{"formula": "interstitial H near the interface of HfO2 on In-terminated InP(001)", "case": "0.1 Å into the amorphous HfO2 from interface 2, the lower cation-terminated (001) face of InP against HfO2, bonded to 1 O at charge +1, bonded to 1 O at charge -1", "xc": "HSE06 hybrid DFT", "remark": "one site in one model; one charge is only metastable; includes a wider rearrangement of the stack; the H stays a proton, with its electrons on the stack's own atoms; this method missed its lab check", "Et − Ev (+1/-1), InP [eV]": 1.47, "(+1/-1) charge transition level below the CBM of InP [eV]": -0.15, "trap energy ET − EV for the +1/-1 transition, with respect to the a-HfO2 valence band [eV]": 3.01, "conduction band minimum of amorphous HfO2 minus the (+1/-1) charge transition level [eV]": 2.54}